We ran DFT-r2SCAN on the 119Sn Mössbauer spectrum of Na4SnO4 [P-1] and found that its Sn isomer shift relative to CaSnO₃ or SnO₂ is 0.62 mm/s, its quadrupole splitting ΔE_Q of Sn is 0.50 mm/s, its electric field gradient V_zz at Sn is -5.96 ×10²¹ V/m² and its η of the EFG at Sn is 0.22.